[r2SCAN] Mg3Bi in No. 194: color coordinate L* = 86, a* = -3, b* (CIELAB color) = -2, chroma C* = 4
[r2SCAN+rVV10] LaCuSb2 in P4/nmm: color coordinate L* = 74, a* = -1, b* (CIELAB color) = -1, chroma C* = 1
[r2SCAN] MoRh3Ga2 in No. 123: color coordinate L* = 80, a* = 3, b* (CIELAB color) = 0.00, chroma C* = 3
[r2SCAN] YMgSi2 in Pnma: color coordinate L* = 75, a* = 1, b* (CIELAB color) = 0.00, chroma C* = 1
[r2SCAN] Nb2V3Ni in No. 166: color coordinate L* = 83, a* = -2, b* (CIELAB color) = 4, chroma C* = 4
[r2SCAN] Hf3Cu6Ga5 in Immm: color coordinate L* = 76, a* = -1, b* (CIELAB color) = 6, chroma C* = 7
[r2SCAN] BaMg2InGa in No. 107: color coordinate L* = 80, a* = -1, b* (CIELAB color) = 9, chroma C* = 10
[r2SCAN] Sr6Rh2Au in No. 162: color coordinate L* = 76, a* = 1, b* (CIELAB color) = 4, chroma C* = 4
[r2SCAN] Cu3Si in Fm-3m: color coordinate L* = 74, a* = -5, b* (CIELAB color) = -8, chroma C* = 10
[r2SCAN] SrIrGaAl3 in Pmma: color coordinate L* = 79, a* = -3, b* (CIELAB color) = -2, chroma C* = 3
[r2SCAN] Y3GaAl2 in No. 164: color coordinate L* = 83, a* = 0.00, b* (CIELAB color) = 0.00, chroma C* = 0.00
[r2SCAN] Ca2Ni2Rh in No. 71: color coordinate L* = 79, a* = 0.00, b* (CIELAB color) = 1, chroma C* = 1
[r2SCAN] Sc2ZrAl5 in No. 139: color coordinate L* = 82, a* = 0.00, b* (CIELAB color) = 6, chroma C* = 6
[r2SCAN] Y2Pd4ZnSi3 in No. 115: color coordinate L* = 76, a* = -1, b* (CIELAB color) = 10, chroma C* = 10
[r2SCAN] Pd2PtAg2Au2 in No. 12: color coordinate L* = 82, a* = 1, b* (CIELAB color) = 5, chroma C* = 5
[r2SCAN] Ta2WSi6 in No. 21: color coordinate L* = 77, a* = 0.00, b* (CIELAB color) = -2, chroma C* = 2